DFT results

Rh2FeIn (No. 225), transition: Curie by PBE force theorem, Monte Carlo -> Curie temperature from the magnetic force theorem 520 K